First-principles data

At the PBEsol ΔSCF on r²SCAN+rVV10 geometries level, a Zn atom (in HOZn; bonded to O, and to 2 O of the surface) of the adsorbed product of the step O-ZnMe* + H2O → O-Zn(OH)* + CH4 (earlier: ZnMe2 binds at O-H and loses Me as CH4) on hydroxylated w-ZnO(0001) with a bridging OH coverage of 5.6 nm⁻² (surface coverage 0.92 nm⁻²) (remark: not checked against measurements; the slab has an unscreened polarization field; the product may have lower forms) shows a core-level Zn 2p3/2 binding-energy shift (relative to Zn bonded to 2 C in gaseous ZnMe2) of -3.61 eV.